First-principles data

formula  system  method  remark  result
hydroxylated monoclinic HfO2(001), with 7.6 bridging OH per nm²  surface O atom (bonded to 2 Hf, and to Ta of the adsorbate; 0.2 Å below the adsorbate-free surface's top heavy atom) beside the adsorbed product of the step O-H* + Ta(NMe2)5 → O-Ta(NMe2)4* + HNMe2, coverage 0.95 per nm²  r2SCAN on r2SCAN+rVV10 geometries  the product may have lower forms  ground-state partial charge on O from Bader analysis -1.28 e; final-state Bader charge of O, including the core-hole charge -0.79 e
pristine am-Al2O3 surface  O atom (in CH3O; bonded to C, and to Al of the surface; accepting an H bond from O) of reacted MeOH (split into CH3O (on Al) and H (on O)), coverage 0.90 per nm²  r2SCAN on r2SCAN+rVV10 geometries  one small patch, and a learned potential made the glass; other products may be lower  ground-state partial charge on O from Bader analysis -1.37 e; final-state Bader charge of O, including the core-hole charge -0.76 e; core-hole-induced increase in the adsorbate's Bader electron count (overestimates CT) 0.17